DFT results

| Crystal | Space group | System | Functional | Remark | Result |
|---|---|---|---|---|---|
| trigonal Al8N5P3 | P3m1 | with the lattice vectors of Ga8N5P3 | LAK | - | D(E) averaged from about 0.4 eV below to about 0.4 eV above EF 0.021 states/eV per atom |
| trigonal LaHfNi2Ge2 | P-3m1 | - | MACE-MPA-0 (machine-learned potential) | - | lowest zone-center optical phonon frequency (negative if imaginary) 85.22 cm-1 |
| Pb2ZrTiO6 | Cm | - | GGA-PBEsol | - | polycrystalline transverse sound velocity 2.121 km/s; Debye temperature derived from elastic moduli 298.0 K |
| Pb5S2Se2Te | R3m | - | r²SCAN | doubtful | direction-averaged hole mass mh (harmonic mean) 0.148 m0 |
| LiTaIrAl | F-43m | at 12 GPa | GGA-PBEsol | - | lowest zone-center optical phonon frequency (negative if imaginary) 194.0 cm-1; birefringence n∥ − n⊥ relative to the optic axis 0.000 |
| hexagonal Ti4C2SnP | P-6m2 | - | optB88-vdW | - | cell volume per atom 14.0 Å3/atom |
| Al2PAs | P3m1 | on the lattice of Ga2PAs | HSE | - | mean nearest-neighbour (NN) spacing 2.399 Å; ⟨d⟩ from the Al site to its 4 NNs 2.414 Å |
| monoclinic CoPtNi4 | P2/m | - | r²SCAN | - | D(E) averaged from about 0.4 eV below to about 0.4 eV above EF 0.995 states/eV per atom; spin polarisation near the Fermi level -72.33 %; highest Gamma-point phonon wavenumber of the calculated cell 280.1 cm-1; largest local magnetic moment (spin contribution) 2.063 Bohr magnetons |
| tetragonal YNbGe | P4/nmm | - | PET-MAD-S 1.6 (machine-learned potential) | - | cell volume per atom 21.4 Å3/atom |
| Lu2ZnIn | P4/mmm | - | HSE12s | - | calculated electronic band gap 0.00 eV |
| La4Lu2O9 | P-3m1 | - | HSE | - | calculated electronic band gap 5.46 eV |
| Sc2CrMn2Fe | C2/m | - | r²SCAN | doubtful | calculated electronic band gap 0.00 eV |
| hexagonal Mg3Rh2CuIn3 | P-62m | - | GGA-PBEsol | - | cell volume per atom 17.2 Å3/atom |
| tetragonal Sr2Ir2GaSi | P4mm | - | LDA | - | cell volume per atom 21.5 Å3/atom |
| ZnAl2SiP4 | I-42m | - | B3LYP+SOC | - | cell volume per atom 20.4 Å3/atom |
| CaGeF6 | R-3m | - | GGA-PBEsol | - | cell volume per atom 11.6 Å3/atom |